- an O vacancy with added N near the interface of amorphous SiO2 on amorphous InGaZnO4, 2.2 Å into the amorphous InGaZnO4 from interface 1: HSE06 hybrid DFT (remark: one site in one model) net spin magnetic moment in charge state +3 2 μ_B, shortest bond length of the N atom, to O, charge state +3 1.231 angstrom, partial charge of the nitrogen atom from intrinsic atomic orbitals, charge state +3 -0.24 e, largest Hirshfeld atomic magnetic moment, on N, in charge state +3 1.01 μ_B
- V_Si near the SiO₂/Si(001) interface, model 3, 2.0 Å into the Si from interface 2, at a site bonded to 4 Si: HSE06 hybrid DFT (remark: one site in one model) net spin magnetic moment in charge state +2 0.00 μ_B, nearest Si–Si spacing across the vacancy for q = +2 3.04 angstrom
- substitutional N on a threefold-coordinated Si site with three C neighbors near the 4H-SiC/SiO₂ interface (polar faces), in the 4H-SiC, 0.8 Å away from interface 1 with SiO₂, Si face (0001): HSE06 hybrid DFT (remark: one site in one model) net spin magnetic moment in charge state +1 1 μ_B, shortest bond length of the N atom, to C, charge state +1 1.528 angstrom, partial charge of the nitrogen atom from intrinsic atomic orbitals, charge state +1 0.00 e, largest Hirshfeld atomic magnetic moment, on N, in charge state +1 0.45 μ_B
- interstitial H near the interfaces of HfO₂ over SiO₂ on Si(001), depth 0.2 Å in a-SiO₂ from interface 1, top Si(001) face/SiO₂, binds to 2 Si in charge state +1 and to 1 Si in charge state -1: HSE06 hybrid DFT (remark: one site in one model) net spin magnetic moment in charge state 0 1 μ_B, shortest bond length of the H atom, to Si, charge state 0 1.484 angstrom, partial charge of the hydrogen atom from intrinsic atomic orbitals, charge state 0 -0.11 e, largest Hirshfeld atomic magnetic moment, on Si, in charge state 0 0.45 μ_B
- V_O complex with 2 N replacing 2 neighboring O, near the a-Al₂O₃/a-InGaZnO₄ interface, 0.7 Å from interface 2 on the amorphous InGaZnO₄ side: HSE06 hybrid DFT (remark: one site in one model; the defect moves or rebonds away from this site) net spin magnetic moment in charge state -2 0.00 μ_B
- SiO₂ on Si₀.₇₅Ge₀.₂₅(110) pseudomorphic to Si, Si dangling bond (backed by three Si, a centre of the Pb family) with added F near the interface, located in Si₀.₇₅Ge₀.₂₅, interface 1 at a distance of 1.0 Å: HSE06 hybrid DFT (remark: one site in one model) net spin magnetic moment in charge state 0 0.00 μ_B, shortest bond length of the F atom, to Si, charge state 0 1.617 angstrom, partial charge of the fluorine atom from intrinsic atomic orbitals, charge state 0 -0.54 e
- oxygen vacancy with incorporated hydrogen near the interface between amorphous Al₂O₃ and the amorphous InGaZn₄O₇ beneath it, 6.4 Å from interface 1 on the amorphous InGaZn₄O₇ side: HSE06 hybrid DFT (remark: one site in one model; the passivant doesn't stay bonded at the defect) net spin magnetic moment in charge state +2 1 μ_B, shortest bond length of the H atom, to O, charge state +2 0.985 angstrom, partial charge of the hydrogen atom from intrinsic atomic orbitals, charge state +2 0.37 e, largest Hirshfeld atomic magnetic moment, on In, in charge state +2 0.34 μ_B
- Sb adatom defect in free-standing monolayer MoS₂ (2H phase): HSE06 hybrid DFT (remark: such sites, shapes and spins missed their lab check) total spin magnetisation (q = +1) 2 μ_B, distance from Sb to the nearest S atom, charge state q = +1 2.48 angstrom, h_Sb above the outer atomic plane (q = +1) 2.44 angstrom, Bader partial charge on the Sb atom, cell charge +1 0.66 e, total spin magnetisation (q = 0) 3 μ_B, distance from Sb to the nearest S atom, charge state q = 0 3.93 angstrom
- oxygen vacancy with incorporated nitrogen near the interface between amorphous HfO₂ and the amorphous In₂O₃ beneath it, 5.4 Å from interface 1 on the amorphous HfO₂ side: HSE06 hybrid DFT (remark: one site in one model) net spin magnetic moment in charge state +3 2 μ_B, shortest bond length of the N atom, to O, charge state +3 1.212 angstrom, partial charge of the nitrogen atom from intrinsic atomic orbitals, charge state +3 -0.16 e, largest Hirshfeld atomic magnetic moment, on N, in charge state +3 0.88 μ_B
- Si vacancy near the pseudomorphic Si₀.₇₅Ge₀.₂₅/Si(001) interface, 2.1-Å depth into Si₀.₇₅Ge₀.₂₅ relative to interface 1, bonded to 4 Si atoms: HSE06 hybrid DFT (remark: one site in one model) net spin magnetic moment in charge state -1 1 μ_B, nearest Si–Si spacing across the vacancy for q = -1 2.75 angstrom, largest Hirshfeld atomic magnetic moment, on Si, in charge state -1 0.22 μ_B
- an adatom of Sn on free-standing monolayer 1T-SnS2: HSE06 hybrid DFT (remark: such sites, shapes and spins missed their lab check) total spin magnetisation (q = +2) 0.0 μ_B, total spin magnetisation (q = +1) 1 μ_B, total spin magnetisation (q = 0) 0.0 μ_B